First-principles data

GaBSb₂(112̄0) slab (space group P3m1, No. 156), 7.9 Å film; optB88-vdW; electron affinity (EA) 4.3 eV
Tl₂As₂TiS₆(101̄0) slab (space group P3̄, No. 147), 11.4 Å film; r2SCAN; electron affinity (EA) 3.9 eV
TiO₂(101̄1) slab (space group P3₁21, No. 152), 3.9 Å film; PBE; electron affinity (EA) 4.8 eV; vs experimental value: TiO2 (phase not stated): electron affinity 3.9 eV
CsI₃(001) slab (space group Pnma, No. 62), 10.5 Å film; r2SCAN; electron affinity (EA) 4.0 eV
CdMnCl4 (space group C2/m), sheet, 2 layers; rev-vdW-DF2; electron affinity (EA) 4.7 eV
InGaZnO₄(112̄0) slab (space group R3m, No. 160), 5.0 Å film; r2SCAN; electron affinity (EA) 4.4 eV
InTe, sheet; r2SCAN; electron affinity (EA) 3.8 eV
BaSeS(010) slab (space group Cc, No. 9), 9.9 Å film; PBE0@PBE; electron affinity (EA) 2.4 eV
MoSeTe, neutral missing tellurium atom (site 2 of 2) in a sheet, 36-atom cell; LDA (remark: doubtful); electron affinity (EA) 5.1 eV
Rb₂PdC₂(112̄0) slab (space group P3̄m1, No. 164), 8.0 Å film; PBEsol; electron affinity (EA) 1.8 eV
BaMoS₄(001) slab (space group I4₁/a, No. 88), 4.1 Å film; PBEsol; electron affinity (EA) 4.2 eV
Sb₂S₃ (space group C2/m, No. 12), sheet, 2 layers; RPBE+D3; electron affinity (EA) 4.6 eV
β-GaS, sheet, 1 layer; LDA; electron affinity (EA) 4.0 eV
AlBN₂(112̄0) slab (space group R3m, No. 160), 7.2 Å film; r2SCAN; electron affinity (EA) 2.7 eV
AlNO4 (space group I-4), (100) surface, 4.6 Å film; PBE0@PBE; electron affinity (EA) 3.6 eV
PbRuO₄(100) slab (space group P4̄2₁m, No. 113), 4.7 Å film; PBEsol; electron affinity (EA) 5.2 eV